First-principles data

## Pt3 Ru1 Si4 Zr2 (P4̄m2), Sc substituting for Zr, 1 in 8
r²SCAN results
D(E) averaged from about 0.4 eV below to about 0.4 eV above EF: 0.345 states/eV per atom

## Al3 O2 S1 Y9 (P3̄m1)
r²SCAN results
D(E) averaged from about 0.4 eV below to about 0.4 eV above EF: 0.614 states/eV per atom
formation energy referenced to the Pm3̄m phases of Y₃AlO and Y₃AlS: 9.356 meV/atom

## Ti2WRu (P4/mmm)
HSE06 results
D(E) averaged from about 0.4 eV below to about 0.4 eV above EF: 0.636 states/eV per atom

## Cu2 La1 Sb2 Sr1 (P3̄m1), Ca substituting for La, 1 in 4
r²SCAN results
D(E) averaged from about 0.4 eV below to about 0.4 eV above EF: 0.350 states/eV per atom